DFT results

At the r²SCAN+DMFT at 600 K with a fixed double counting, paramagnetic, from the conductivity under 0.5 eV level, ThFeAl$_{4}$ [Cmcm, #63] (double counting: fixed, kelvin: 600, wavelength: 633) shows a ħω_p (DMFT, σ(ω) integrated from 0 to 0.5 eV) of 4.33 eV.
At the r²SCAN+DMFT at 600 K with a fixed double counting, paramagnetic, from the conductivity under 0.5 eV level, β-CoGa (double counting: fixed, kelvin: 600, wavelength: 633) shows a ħω_p (DMFT, σ(ω) integrated from 0 to 0.5 eV) of 4.04 eV.
At the r²SCAN+DMFT at 600 K with a fixed double counting, paramagnetic, from the conductivity under 0.5 eV level, YCr$_{2}$Al$_{20}$ [Fd$\bar{3}$m, #227] (double counting: fixed, kelvin: 600, wavelength: 633) shows a ħω_p (DMFT, σ(ω) integrated from 0 to 0.5 eV) of 5.50 eV.
According to r²SCAN+DMFT at 600 K with no U on the anions, paramagnetic, from the conductivity under 0.5 eV, ZrRu$_{3}$O$_{8}$ [Immm, #71] (double counting: following, kelvin: 600, wavelength: 633) has a ħω_p (DMFT, σ(ω) integrated from 0 to 0.5 eV) of 3.48 eV.